Calculated properties

Calculations on the (100) YGaN2 surface in Pna21, orthorhombic (slab: large) with the study of adsorption in HSE06+D4 (starting from r2SCAN's structures) yield an energy of adsorption of hydrogen from D4-corrected HSE06 of -0.56 eV.